* AsGa₂In₂P₃ (Pm, no. 6): DFT (PBE) formation energy per atom -0.3 eV/atom
* niobium rhenium sulfide NbReS₄ (P-6m2, no. 187): PBE+D3(BJ) formation energy per atom -0.8 eV/atom
* GaGeSbTe₄, isolated sheet: DFT (PBE) formation energy per atom -0.1 eV/atom
* CdSSeZn (P3m1, no. 156): DFT (PBE) formation energy per atom -0.6 eV/atom